## PbSi3CGe3 [Pmm2]
PBEsol results
density: 5.544 g/cm³
mean distance to the nearest neighbour: 2.222 Å
lattice constant a: 3.615 Å
lattice constant b: 7.997 Å
lattice constant c: 5.401 Å
mean distance from the Pb site to its 4 nearest neighbours: 2.713 Å

## SnHfSr2O6 [P4/mmm]
PBEsol results
density: 6.927 g/cm³
mean distance to the nearest neighbour: 2.205 Å
lattice constant a: 5.764 Å
lattice constant c: 4.102 Å
mean distance from the Hf site to its 6 nearest neighbours: 2.049 Å